Simulation summary

crystal & symmetry & functional & volume per atom [Å^3/atom] \\
\hline
Ag$_2$In & Amm2, No. 38 & PBE & 20 \\
HfZr & P-6m2 & LAK & 24 \\